Simulation summary

With PBEsol, we obtain for the (100) surface of AuAg4In in C2/m (4.3 Å film) (remark: doubtful: the k-mesh, or the interpolation on it, may be too coarse) a workfunction of 4.24 eV.

With r2SCAN, we obtain for the HfTiGe4 (110) surface in No. 12 (11.8 Å film) a workfunction of 4.37 eV.

Calculations on the TiW2 (110) surface in No. 139 (11.1 Å film) with HSE12s yield a workfunction of 4.88 eV.

With PBEsol, we obtain for the (010) surface of ZnAl3 in C2/m (8.4 Å film) a workfunction of 3.92 eV.